Calculated properties

Compound	Case	Theory	Remark	⁶⁷Zn quadrupolar coupling constant C_Q [MHz]
low-density a-InGaZnO4 (ρ = 5.24 g/cm³)	Zn atom (bonded to 4 O and 1 H; to 5 O without the defect; 2.02 Å from the defect) at an O vacancy holding two H (charge +2; as one H on metal and a hydroxyl; the missing O was bonded to 2 In and 2 Zn; nearest metals Zn at 1.9 Å, Zn at 2.0 Å, In at 2.3 Å, In at 2.7 Å and Ga at 3.5 Å)	LAK on r2SCAN geometries	such values missed their lab check; a learned potential made the glass	40.4